First-principles data

We ran r²SCAN on the full 60° dislocation in cubic GaSb (gallium antimonide) (space group F-43m, cubic) (Burgers vector 1/2⟨110⟩, line along ⟨110⟩, glide plane (111), core structure: Ga core: glide set, with a 5/7 ring and a single period; Sb core: glide set, with a 5/7 ring and its core atoms paired along the line, dipole array with cores 21 Å apart) (remark: not checked against measurements) and found that its E_c at r_0 = b, Ga/Sb core average is 0.224 eV/Å, its total dislocation energy per unit length, core plus elastic, averaged over the Ga and Sb cores is 0.786 eV/Å, its prelogarithmic energy factor is 0.396 eV/Å and its excess volume per unit length, mean of the Ga and Sb cores is 2.2 Å³/Å.

We ran r²SCAN on 30° Shockley partials in cubic C (space group Fd-3m, cubic) (Burgers vector 1/6⟨112⟩, line along ⟨110⟩, glide plane (111), core structure: shuffle set, without the glide set's core column, dipole array with cores 12 Å apart) (remark: not checked against measurements) and found that its dislocation core energy with the core cutoff radius set to b is 1.662 eV/Å, its E_core + E_el + E_SF per unit length of dislocation is 2.776 eV/Å, its prelogarithmic energy factor is 0.580 eV/Å and its volume change per unit length of dislocation is 2.4 Å³/Å.

We ran r²SCAN on 30° Shockley partials in cubic ZnTe (zinc telluride) (space group F-43m, cubic) (b = 1/6⟨112⟩, line direction ⟨110⟩, slip plane (111), lowest-energy core found, periodic dislocation dipole, core separation 21 Å) (remark: not checked against measurements) and found that its E_c at r_0 = b, Te/Zn core average is 0.120 eV/Å, its average line energy of the Te- and Zn-terminated dislocation cores, sum of core, elastic strain and fault terms is 0.282 eV/Å, its prelogarithmic energy factor is 0.082 eV/Å and its excess volume per unit length, mean of the Te and Zn cores is 1.8 Å³/Å.

When the edge dislocation with Burgers vector 1/2⟨110⟩ in cubic Rh (space group Fm-3m, cubic) (b = 1/2⟨110⟩, line direction ⟨112⟩, slip plane (111), periodic dislocation dipole, core separation 24 Å) is calculated with PBEsol (remark: not checked against measurements; includes a splitting whose width the cell sets), the dislocation core energy with the core cutoff radius set to b is 0.247 eV/Å.

We ran r²SCAN on 30° Shockley partials in cubic SiC (space group F-43m, cubic) (Burgers vector 1/6⟨112⟩, line along ⟨110⟩, glide plane (111), core structure: shuffle set, without the glide set's core column, dipole array with cores 14 Å apart) (remark: not checked against measurements; the cell has little or no gap, so it may not be converged) and found that its E_c at r_0 = b, C/Si core average is 1.245 eV/Å and its average line energy of the C- and Si-terminated dislocation cores, sum of core, elastic strain and fault terms is 1.811 eV/Å.

When the basal Shockley partial with an angle of 30° between its Burgers vector and line direction in hexagonal ZnO (zinc oxide) (space group P63mc, hexagonal) (Burgers vector 1/3⟨1-100⟩, line along ⟨11-20⟩, glide plane (0001), core structure: glide set, unreconstructed, dipole array with cores 15 Å apart) is calculated with r²SCAN (remark: not checked against measurements), the E_c at r_0 = b, O/Zn core average is 0.228 eV/Å, the average line energy of the O- and Zn-terminated dislocation cores, sum of core, elastic strain and fault terms is 0.402 eV/Å, the prelogarithmic energy factor is 0.082 eV/Å and the excess volume per unit length, mean of the O and Zn cores is 0.8 Å³/Å.

When the full 60° dislocation in cubic InP (indium phosphide) (space group F-43m, cubic) (Burgers vector 1/2⟨110⟩, line along ⟨110⟩, glide plane (111), core structure: glide set, with a 5/7 ring and a single period, dipole array with cores 20 Å apart) is calculated with r²SCAN (remark: not checked against measurements), the E_c at r_0 = b, In/P core average is 0.274 eV/Å, the total dislocation energy per unit length, core plus elastic, averaged over the In and P cores is 0.818 eV/Å, the prelogarithmic energy factor is 0.384 eV/Å and the excess volume per unit length, mean of the In and P cores is 0.1 Å³/Å.

We ran r²SCAN on the full 60° dislocation in cubic CdTe (cadmium telluride) (space group F-43m, cubic) (b = 1/2⟨110⟩, line direction ⟨110⟩, slip plane (111), lowest-energy core found, periodic dislocation dipole, core separation 22 Å) (remark: not checked against measurements; a split core, whose energy depends on the cell; depends a little on where the elastic correction puts the line) and found that its E_c at r_0 = b, Cd/Te core average is 0.240 eV/Å.

When the threading edge dislocation (TED) in hexagonal AlN (aluminum nitride) (space group P63mc, hexagonal) (Burgers vector 1/3⟨11-20⟩, line along [0001], glide plane (1-100), core structure: open 10 ring, dipole array with cores 18 Å apart) is calculated with r²SCAN (remark: not checked against measurements; depends a little on where the elastic correction puts the line), the dislocation core energy with the core cutoff radius set to b is 1.329 eV/Å.

We ran r²SCAN on the full 60° dislocation in cubic BN (space group F-43m, cubic) (b = 1/2⟨110⟩, line direction ⟨110⟩, slip plane (111), lowest-energy core found, periodic dislocation dipole, core separation 12 Å) (remark: not checked against measurements) and found that its E_c at r_0 = b, B/N core average is 1.593 eV/Å, its total dislocation energy per unit length, core plus elastic, averaged over the B and N cores is 3.620 eV/Å, its prelogarithmic energy factor is 1.425 eV/Å and its excess volume per unit length, mean of the B and N cores is 1.8 Å³/Å.

When the 1/2⟨110⟩ 60° dislocation in Au (space group Fm-3m) (Burgers vector 1/2⟨110⟩, line along ⟨110⟩, glide plane (111), dipole array with cores 22 Å apart) is calculated with PBEsol (remark: not checked against measurements; the shear moduli aren't converged; includes a splitting whose width the cell sets), the dislocation core energy with the core cutoff radius set to b is 0.018 eV/Å.

We ran r²SCAN on the 90° Lomer dislocation in cubic BAs (space group F-43m, cubic) (Burgers vector 1/2⟨110⟩, line along ⟨110⟩, glide plane (001), core structure: 5/7 ring, dipole array with cores 16 Å apart) (remark: not checked against measurements; depends a little on where the elastic correction puts the line; the crystal between the cell's cores is strongly sheared) and found that its E_c at r_0 = b, As/B core average is 0.309 eV/Å.

We ran r²SCAN on 90° Shockley partials in cubic AlAs (aluminum arsenide) (space group F-43m, cubic) (Burgers vector 1/6⟨112⟩, line along ⟨110⟩, glide plane (111), core structure: glide set, with the single-period reconstruction, dipole array with cores 20 Å apart) (remark: not checked against measurements; the cell has little or no gap, so it may not be converged) and found that its E_c at r_0 = b, Al/As core average is 0.314 eV/Å and its average line energy of the Al- and As-terminated dislocation cores, sum of core, elastic strain and fault terms is 0.659 eV/Å.

We ran r²SCAN on the vacancy-type Frank partial dislocation in cubic AlP (aluminum phosphide) (space group F-43m, cubic) (Burgers vector b = 1/3⟨111⟩, dislocation line ∥ ⟨110⟩, stacking fault plane (111), most stable core found, periodic dipole array, core–core distance 19 Å) (remark: not checked against measurements) and found that its E_c at r_0 = b, Al/P core average is 0.966 eV/Å, its average line energy of the Al- and P-terminated dislocation cores, sum of core, elastic strain and fault terms is 1.199 eV/Å, its prelogarithmic energy factor is 0.360 eV/Å and its excess volume per unit length, mean of the Al and P cores is 0.5 Å³/Å.

We ran PBEsol on the ⟨a⟩-type edge dislocation on the prismatic plane of hexagonal Ru (space group P63/mmc, hexagonal) (1/3⟨11-20⟩ dislocation on (1-100), line parallel to [0001], dipole separation 21 Å under periodic boundary conditions) (remark: not checked against measurements; includes a splitting whose width the cell sets) and found that its dislocation core energy with the core cutoff radius set to b is 0.561 eV/Å.

We ran r²SCAN on the positive Frank partial dislocation in cubic BP (space group F-43m, cubic) (Burgers vector b = 1/3⟨111⟩, dislocation line ∥ ⟨110⟩, stacking fault plane (111), most stable core found, periodic dipole array, core–core distance 16 Å) (remark: not checked against measurements; the cell has little or no gap, so it may not be converged; an electronic state is unsure) and found that its E_c at r_0 = b, B/P core average is 1.736 eV/Å and its average line energy of the B- and P-terminated dislocation cores, sum of core, elastic strain and fault terms is 2.221 eV/Å.

When the edge dislocation with Burgers vector 1/2⟨110⟩ in cubic Ir (space group Fm-3m, cubic) (b = 1/2⟨110⟩, line direction ⟨112⟩, slip plane (111), periodic dislocation dipole, core separation 24 Å) is calculated with PBEsol (remark: not checked against measurements; includes a splitting whose width the cell sets), the dislocation core energy with the core cutoff radius set to b is 0.313 eV/Å.

We ran r²SCAN on the 90° Lomer dislocation in cubic Ge (space group Fd-3m, cubic) (Burgers vector 1/2⟨110⟩, line along ⟨110⟩, glide plane (001), core structure: 5/7 ring, dipole array with cores 20 Å apart) (remark: not checked against measurements; the cell has little or no gap, so it may not be converged; depends a little on where the elastic correction puts the line; the crystal between the cell's cores is strongly sheared) and found that its dislocation core energy with the core cutoff radius set to b is 0.089 eV/Å.